Formula, Case, Theory, Remark, Surface-normal component of the infrared intensity per cell [km/mol]
H/Si(001)-(2×1) (fully covered apart from the reacting sites), "band of the Si-B stretch of BH2 bonded to Ge and Si (one mode per cell) at the reacting site after the step BH3(g) → BH2* + H* (at the two atoms of one dimer (bare Si and bare Ge)), cell area 2.4 nm²", PBEsol, "not checked against measurements; other bonds also changed, which the equation doesn't show; the product may have lower forms", 1.6